Computed values

Task: estimate the r2SCAN result for an As antisite on the In site (As(In)) in CuAu-I ordered InGaAs2 (P-4m2, No. 115) (alternating In and Ga (001) planes (real alloy largely random), charge state +2) (remark: such values missed their lab check, which had only other elements; one k-point can split like atoms by about 0.3 eV).
Answer: initial-state In 3d core-level binding-energy shift relative to the perfect crystal, averaged over 4 atoms 4.2 Å from the defect center 0.48 eV and initial-state Ga 2p core-level binding-energy shift relative to the perfect crystal, averaged over 7 atoms 4.2 Å from the defect center 0.51 eV

Q: What does r2SCAN give for N on O's site next to a vacancy of In in InGaZnO4 (P2/m) (Ga and Zn ordered in rows, charge +2, on the In site with 6 O at 2.15 to 2.21 Å and the O site with 1 Ga at 1.94 Å and 3 In at 2.21 to 2.23 Å) (remark: such values missed their lab check, which had only other elements)?
A: The initial-state In 3d core-level binding energy shift relative to the pristine crystal for an atom 2.8 Å from the defect center is 1.27 eV, the initial-state Ga 2p core-level binding energy shift relative to the pristine crystal for an atom 3.0 Å from the defect center is 0.92 eV, the initial-state In 3d core-level binding energy shift relative to the pristine crystal for an atom 3.0 Å from the defect center is 0.68 eV, the initial-state Ga 2p core-level binding energy shift relative to the pristine crystal for an atom 3.4 Å from the defect center is 0.84 eV, the initial-state In 3d core-level binding energy shift relative to the pristine crystal for an atom 3.5 Å from the defect center is 1.02 eV and the initial-state Zn 2p core-level binding energy shift relative to the pristine crystal for an atom 4.0 Å from the defect center is 1.03 eV.

Q: What does r2SCAN give for a pair made of Hf incorporated on the In sublattice and an In vacancy defect (Hf(In)–Vac(In)) in bixbyite diindium trioxide (Q = -2 e, one In site with CN = 6, d(In–O) = 2.18 Å, the other with CN = 6, d(In–O) = 2.13–2.23 Å) (remark: such values missed their lab check, which had only other elements)?
A: The initial-state In 3d core-level binding-energy shift relative to the perfect crystal, averaged over 2 atoms 2.9 Å from the defect center is -0.80 eV, the initial-state In 3d core-level binding-energy shift relative to the perfect crystal, averaged over 2 atoms 4.4 Å from the defect center is -0.99 eV and the initial-state In 3d core-level binding energy shift relative to the pristine crystal for an atom 5.0 Å from the defect center is -1.01 eV.

Q: What does r2SCAN give for a vacancy of P in zinc-blende InP (F-43m) (charge -1) (remark: such values missed their lab check, which had only other elements; one k-point can split like atoms by about 0.3 eV)?
A: The mean In 3d BE shift vs. defect-free bulk in the initial-state approximation (3 atoms 2.2 Å from the defect centre, lower-valued of 2 groups at this distance) is -0.02 eV, the initial-state In 3d core-level binding energy shift relative to the pristine crystal for an atom 2.2 Å from the defect center (higher value of 2 inequivalent site types at that distance) is 0.03 eV, the initial-state P 2p core-level binding-energy shift relative to the perfect crystal, averaged over 4 atoms 3.8 Å from the defect center is -0.12 eV, the initial-state P 2p core-level binding-energy shift relative to the perfect crystal, averaged over 8 atoms 4.2 Å from the defect center is -0.34 eV and the initial-state In 3d core-level binding energy shift relative to the pristine crystal for an atom 5.0 Å from the defect center is -0.32 eV.